crystal & symmetry & case & functional & remark & ¹¹⁵In isotropic hyperfine constant [MHz] & ¹¹⁵In anisotropic HF coupling A_aniso (A∥ = A_iso + 2A_aniso) [MHz] \\
\hline
bixbyite In₂O₃ & - & Zn_In–N_O pair, charge +3, spin 1/2, on the In site with 6 O at a mean 2.19 Å, about C1 symmetry, nucleus: In with 5 O at 2.07 to 2.17 Å, 3.69 Å from the atom with the most spin & PBEsol on HSE06 geometries & the isotropic part lacks core polarization & -3.30 & 0.60 \\
InGaZnO4 & P2/m & Al on Zn's site next to Li on Zn's site, Ga and Zn ordered in rows, charge +1, spin 1/2, about C1 symmetry, nucleus: In with 6 O at 2.15 to 2.26 Å, 3.12 Å from the atom with the most spin & r2SCAN on HSE06 geometries & the isotropic part lacks core polarization & -16.2 & -0.47 \\
zinc-blende InP & F4̄3m & Si_In–P_In pair, charge +2, spin 1/2, about Cs symmetry, nucleus: In with 4 P at 2.54 to 2.62 Å, 2.62 Å from the atom with the most spin, mean of 2 alike & PBEsol on HSE06 geometries & the isotropic part lacks core polarization & -30.4 & 1.41 \\